{"formula": "monoclinic Cl3Cu2", "sg": "Cc", "xc": "DFT (r2SCAN)", "magnetic moment per atom [μB/atom]": 0.20}
{"formula": "orthorhombic Ag2ErSe4Tb", "sg": "Cmm2", "xc": "r2SCAN shifted to the HSE06 gap", "refractive index n (λ → ∞)": 2.75, "electronic contribution to the dielectric constant": 7.57, "n at 589 nm": 3.07, "long-wavelength birefringence": 0.076, "Δn(589 nm)": 0.038, "E_onset (direct absorption, α = 1/μm) [eV]": 2.33}